Simulation summary

1. KNbMo₂Si₆N₁₂ [P6₃/mcm, No. 193]: r²SCAN shear modulus G 61 GPa, Young modulus 156 GPa
2. GdFeO3-type barium zirconium sulfide: r2SCAN+rVV10 r2SCAN-BTE phonon thermal conductivity at 300 K, maximised over all directions 2.11 W/m-K
3. InGaO₃ II, temperature: 300: Boltzmann equation in the hybrid HSE06 κl,avg (HSE06, T = 300 K) 21.4 W/m-K, κL along the lowest-κ direction at 300 K (HSE06, BTE) 19.76 W/m-K, κL,max/κL,min at 300 K (HSE06, BTE) 1.13, average phonon linewidth-to-frequency ratio at 300 K from the Boltzmann transport equation with HSE06 1.65 %, ratio of coherences' conductivity κC to total lattice thermal conductivity at 300 K (Boltzmann equation, HSE06) 1.38 %
4. BaLa2Th(BO3)4 [P-1], temperature: 300: r²SCAN r2SCAN BTE lattice thermal conductivity along c at 300 K 1.13 W/m-K